Calculated properties

Q: What does GGA-PBEsol give for the NiCo2Ir(11-20) surface (space group P-6m2, #187) (7.8 Å thick layer)?
A: The specific surface energy is 2.87 J m-2.

Task: estimate the vdW-DF-cx result for a neutral lanthanum monovacancy (V_La) in Pd9ZrLa2 (space group P4/mmm, #123) (pure-element reservoirs, 24-atom supercell) (remark: doubtful: it includes the strain energy of another functional's geometry).
Answer: E_form 5.56 eV

Q: What does r²SCAN give for the Tl2Na3Br5(100) surface (space group C2/m, #12) (6.3 Å thick layer)?
A: The electron affinity is 2.80 eV.

Q: What does LDA give for a freestanding sheet of CaC12 (space group P6/mmm, #191) (1L)?
A: The DOS near EF (about ±0.2 eV) is 0.191 states/eV per atom.

Task: estimate the r²SCAN result for a neutral selenium monovacancy (V_Se) in BiPdSe (space group P3m1, #156) (periodic cell with 27 atoms).
Answer: DOS near EF (about ±0.4 eV) 0.402 states/eV per atom

Task: estimate the HSE06 result for Cd4S2TeSe (space group I-4).
Answer: volume per atom 28.6 Å³ per atom

Task: estimate the GGA-PBEsol result for HfSc5N6 (space group C2/m, #12).
Answer: DOS near EF (about ±0.4 eV) 0.121 states/eV per atom, G_VRH 176.3 GPa, Young's modulus (Voigt–Reuss–Hill average) 419.3 GPa, VRH Poisson's ratio 0.189, longitudinal wave speed cL in a polycrystal 8.722 km/s and transverse wave speed cT in a polycrystalline solid 5.400 km/s

Task: estimate the GGA-PBEsol result for W2SrO6 (space group C2/m, #12).
Answer: DOS near EF (about ±0.4 eV) 0.010 states/eV per atom

Q: What does GGA-PBEsol give for Ba3In2Bi4 (space group C2/m)?
A: The formation energy is -0.67 eV per atom.

Q: What does GGA-PBEsol give for SnTi2 (space group P63/mmc, #194) (remark: doubtful)?
A: The DOS near EF (about ±0.2 eV) is 0.566 states/eV per atom.

Q: What does r2SCAN+D3(BJ) give for a tellurium substitutional on sulfur (Te_S) (site 4 of 4) in Pt3TaS4Se4 (space group P3m1, #156) (1 in every 12 substituted)?
A: The substitution energy E_sub is 1.15 eV.

Q: What does HISS give for the GaZn3Ca(100) surface (space group I4mm, #107) (8.3 Å thick layer)?
A: The DOS near EF (about ±0.2 eV) is 0.290 states/eV per atom.

Q: What does r²SCAN give for Ag3SF2 (space group Immm)?
A: The DOS near EF (about ±0.2 eV) is 0.292 states/eV per atom.

Task: estimate the SCAN+rVV10 result for the Na2FrAsS4(100) surface (space group I-42m, #121) (10.8 Å thick layer) (remark: doubtful: it includes the strain energy of another functional's geometry).
Answer: specific surface energy 0.34 J m-2

Task: estimate the r²SCAN result for a nitrogen substitutional on selenium (N_Se) in rock-salt SnSe (1 in every 16 substituted) (remark: doubtful: the cells may differ in a second way, such as a distortion that only some of them made, so their differences needn't come from the stated change).
Answer: substitution energy E_sub 1.99 eV

Q: What does GGA-PBEsol give for the (101) surface of VMo4GeSi2 (space group I4/mcm) (6.5 Å film)?
A: The DOS near EF (about ±0.2 eV) is 0.817 states/eV per atom.

Q: What does rVV10 give for a sheet of Cu2CrS4 (space group I-42m) (1 layer)?
A: The cleavage energy Ecl is 0.41 J m-2.

Task: estimate the GGA-PBEsol result for Ni8Co4Mn (space group C2/m, #12).
Answer: lowest ω_opt(Γ) (< 0 if imaginary) 98.53 1/cm

Q: What does GGA-PBEsol give for the ordered Hf0.8Ti0.2N(100) surface (space group I4/m, #87) (7.0 Å thick layer)?
A: The DOS near EF (about ±0.2 eV) is 0.435 states/eV per atom.

Q: What does LDA give for a nickel substitutional on cobalt (Ni_Co) (site 3 of 3) in Co3Ta (space group I4/mmm, #139) (1 in every 24 substituted)?
A: The DOS near EF (about ±0.4 eV) is 1.308 states/eV per atom.

Q: What does GGA-PBEsol give for a bismuth substitutional on germanium (Bi_Ge) in GeSi6C (space group Amm2, #38) (1 in every 4 substituted)?
A: The DOS near EF (about ±0.4 eV) is 0.167 states/eV per atom.

Q: What does SevenNet-l3i5 (machine-learned potential) give for Ba3Sr2Pd (space group Immm)?
A: The formation energy is -0.22 eV per atom.

Q: What does HSE06 give for the Ni5Fe(110) surface (space group P4/mmm, #123) (5.2 Å thick layer)?
A: The DOS near EF (about ±0.2 eV) is 0.227 states/eV per atom, the degree of spin polarisation around EF is -0.07 % and the largest atomic spin magnetic moment is 3.371 Bohr magnetons.

Q: What does r2SCAN+rVV10 give for the (11-20) surface of Hf2Ni4ZnAl (space group P-3m1) (10.1 Å film)?
A: The work function Φ is 4.52 eV.

Q: What does GW (G₀W₀@r2SCAN) give for alpha-cristobalite SiO2 (space group P41212, #92)?
A: The calculated band gap is 8.72 eV.
When SiO2 (hexagonal, P3121) is measured, the band gap is 8.9 eV (direct).

Task: estimate the LDA result for Ni2CoMoSi5 (space group I-4m2, #119).
Answer: DOS near EF (about ±0.2 eV) 0.429 states/eV per atom

Q: What does rev-vdW-DF2 give for a neutral silicon monovacancy (V_Si) (10-fold site) in Ni2TaTiSi2 (space group Amm2, #38) (periodic cell with 24 atoms)?
A: The DOS near EF (about ±0.4 eV) is 0.672 states/eV per atom.

Task: estimate the GGA-PBEsol result for the (110) surface of LaY3Ag2 (space group P4/mmm) (5.1 Å film).
Answer: specific surface energy 0.98 J m-2

Task: estimate the PET-MAD-S 1.6 (machine-learned potential) result for Ta2BaSe6 (space group C2/m, #12).
Answer: volume per atom 30.6 Å³ per atom

Task: estimate the r²SCAN result for the Mo6WNb2(100) surface (space group C2/m, #12) (18.2 Å thick layer).
Answer: specific surface energy 3.24 J m-2

Task: estimate the GGA-PBEsol result for the (10-10) surface of LaNiIn (space group P-62m) (6.4 Å film).
Answer: specific surface energy 1.19 J m-2

Q: What does SevenNet-0+D3(BJ) (machine-learned potential) give for SnZn3Si2O9 (space group C2, #5)?
A: The highest zone-center phonon frequency of the computed cell is 968.0 1/cm and the E_mix (ref. ZnSiO3 and ZnSnO3, both Amm2) is -5.646 meV per atom.